formula	system	method	remark	result
a-SiOₓ, x = 1.5, with a single Ge interstitial	q = 0, mean over supercells	r2SCAN	the glass is a bond-switching model	initial-state total magnetic moment for migration 0.0 Bohr magnetons; nearest-neighbour distance of Ge in the initial state of migration 2.30 Å; deformation energy of the glass, initial site of the hop 4.78 eV
Ga dangling bond (backed by two As and one O) with added OH near the interface of Al2O3 on Ga-terminated GaAs(001)	bottom cation-terminated (001) GaAs/Al2O3 interface #2, site 0.5 Å into GaAs	HSE06	one site in one model	net spin magnetic moment in charge state 0 0.00 Bohr magnetons
H interstitial near the interface of SiO2 on Si(001) at −1.5% biaxial strain	1.4 Å from interface 1 in a-SiO2, bonded to 1 Si for q = +1 and to 1 O for q = -1	HSE06	one site in one model; its rebonding leaves an atom further out short of a bond; the H stays a proton, with its electrons on the stack's own atoms	net spin magnetic moment in charge state 0 1 Bohr magnetons; closest-neighbor bond length of the H atom, to O, charge state 0 0.961 Å; IAO-based partial atomic charge on H at total charge 0 0.40 e; highest Hirshfeld atomic spin density, on Si, q = 0 0.48 Bohr magnetons
O_i near the a-Al2O3/a-In3GaZn2O8 interface	distance to interface 2 = 1.5 Å, in a-Al2O3, CN(O) = 2 at q = +2, CN(Al) = 2 and CN(Ga) = 1 at q = -2	HSE06	one site in one model	net spin magnetic moment in charge state 0 0.00 Bohr magnetons; nearest-neighbor distance of the O atom, to O, charge state 0 1.470 Å; IAO-based partial atomic charge on O at total charge 0 -0.48 e
C interstitial near the nitrided SiO2/4H-SiC interface on the polar faces	0.6 Å into the amorphous SiO2 from interface 2, the C face, (000-1), of 4H-SiC against nitrided SiO2, bonded to 1 N + 1 O + 1 Si at charge +2, bonded to 1 N + 1 O + 2 Si at charge -2	HSE06	one site in one model	net spin magnetic moment in charge state -2 0.00 Bohr magnetons; closest-neighbor bond length of the C atom, to O, charge state -2 1.391 Å; IAO-based partial atomic charge on C at total charge -2 -0.14 e
O-deficient site (V_O) with added N close to the a-HfO2/a-Al2O3 interface	in the amorphous Al2O3, 0.1 Å away from interface 1	HSE06	one site in one model	net spin magnetic moment in charge state +3 0.00 Bohr magnetons; closest-neighbor bond length of the N atom, to O, charge state +3 1.436 Å; IAO-based partial atomic charge on N at total charge +3 -0.16 e
As substituting for Ga near the interface between Al2O3 and As-terminated In0.5Ga0.5As(001)	5.4 Å into In0.5Ga0.5As from interface 2, lower As-terminated (001) In0.5Ga0.5As against Al2O3, site bonded to 4 As	HSE06	one site in one model	net spin magnetic moment in charge state -1 1 Bohr magnetons; nearest-neighbor distance of the As atom, to As, charge state -1 2.481 Å; IAO-based partial atomic charge on As at total charge -1 0.14 e; highest Hirshfeld atomic spin density, on As, q = -1 0.23 Bohr magnetons
Ga-on-Si substitution near the SiO2/polar Al0.25Ga0.75N interfaces	a-SiO2, 6.0 Å from interface 1 on metal-polar Al0.25Ga0.75N(0001), site with 4 O neighbours	HSE06	one site in one model	net spin magnetic moment in charge state 0 1 Bohr magnetons; closest-neighbor bond length of the Ga atom, to O, charge state 0 1.763 Å; IAO-based partial atomic charge on Ga at total charge 0 1.26 e; highest Hirshfeld atomic spin density, on O, q = 0 0.66 Bohr magnetons